Task: estimate the revTPSS result for ordered In<sub>0.25</sub>Ga<sub>0.75</sub>Se<sub>0.5</sub>S<sub>0.5</sub> in P3m1 (remark: doubtful: it includes the strain energy of another functional's geometry).
Answer: energy relative to the composition-weighted average of In<sub>2</sub>SeS and Ga<sub>2</sub>SeS in their P-6m2 forms 24.14 meV/atom